DFT results

1. triclinic C1 La1 Mn1 (space group P-1, #2): r²SCAN heat of formation -0.15 eV per atom
2. orthorhombic Al6 Co1 Ru5 (space group Immm, #71): r²SCAN heat of formation -0.68 eV per atom
3. C14H10O5 (space group C2/c): r²SCAN+rVV10 heat of formation -0.33 eV per atom
4. Mg2Zn6Ga (space group P-3m1): r²SCAN heat of formation -0.06 eV per atom
5. monoclinic Bi1 Pd8 Si2 (space group C2/m, #12): r²SCAN heat of formation -0.50 eV per atom
6. hexagonal Ba1 Ir3 Zn2 (space group P6/mmm, #191): r²SCAN heat of formation -0.24 eV per atom
7. orthorhombic Cu1 Ru2 Sc3 (space group Cmmm, #65): r²SCAN heat of formation -0.53 eV per atom
8. Pd8Al (space group I4/mmm): r²SCAN heat of formation -0.30 eV per atom
9. CrAlB4 (space group Immm): r²SCAN heat of formation -0.20 eV per atom
10. triclinic Au8 Sb2 Sn1 (space group P-1, #2): r²SCAN heat of formation 0.04 eV per atom
11. tetragonal Hf1 P1 Pt5 (space group P4/mmm, #123): r²SCAN heat of formation -0.86 eV per atom
12. rhombohedral Hf1 Li3 Pa3 Se8 (space group R-3m, #166): r²SCAN heat of formation -1.52 eV per atom
13. orthorhombic Cu3 In1 Y2 (space group Fmmm, #69): r²SCAN heat of formation -0.28 eV per atom
14. monoclinic Ag6 Au1 Te4 (space group Cm, #8): r²SCAN+rVV10 heat of formation -0.02 eV per atom
15. tetragonal Ba2 O6 Pu1 U1 (space group I4/m, #87): r²SCAN+U heat of formation -3.47 eV per atom
16. tetragonal Al4 Au3 Pt1 Y2 (space group P-4m2, #115): r²SCAN heat of formation -0.88 eV per atom
17. orthorhombic Ba3 Bi1 P1 (space group Pnma, #62): r²SCAN+rVV10 heat of formation -1.22 eV per atom
18. monoclinic Cd1 In1 P2 Rb1 (space group C2/m, #12): r²SCAN+rVV10 heat of formation -0.37 eV per atom
19. orthorhombic Ce1 Cr1 S3 (space group Pnma, #62): r²SCAN heat of formation -1.75 eV per atom
20. rhombohedral In1 Mg2 S8 Ti3 (space group R-3m, #166): r²SCAN heat of formation -1.43 eV per atom
21. tetragonal Be1 Co3 Si4 U2 (space group P-4m2, #115): r²SCAN heat of formation -0.49 eV per atom
22. monoclinic C6H2Cl3OTl (space group C2/c, #15): r²SCAN+rVV10 heat of formation -0.24 eV per atom
23. orthorhombic Li1 Mg14 Mn1 O16 (space group Pmmm, #47): r²SCAN+U heat of formation -2.93 eV per atom
24. orthorhombic Br4 Co1 K1 (space group Fddd, #70): r²SCAN+U+rVV10 heat of formation -0.86 eV per atom
25. orthorhombic F5 Ga1 Mg1 (space group Immm, #71): r²SCAN heat of formation -3.23 eV per atom
26. Cs2AgMgF6 (space group P4/mmm): r²SCAN heat of formation -2.76 eV per atom
27. monoclinic Au8 In3 Sr3 (space group C2/m, #12): r²SCAN heat of formation -0.63 eV per atom
28. Li4SnRuO6 (space group C2): r²SCAN heat of formation -1.87 eV per atom
29. monoclinic Cr1 Li2 Mn1 O8 P2 (space group P2_1/m, #11): r²SCAN+U heat of formation -2.47 eV per atom
30. monoclinic I1 Mn1 Sb1 Se2 (space group C2/m, #12): r²SCAN+rVV10 heat of formation -0.59 eV per atom
31. tetragonal Ag1 Sr1 Y1 (space group I4mm, #107): r²SCAN heat of formation -0.11 eV per atom
32. rhombohedral Am6 Np1 O12 (space group R-3, #148): r²SCAN+U heat of formation -3.37 eV per atom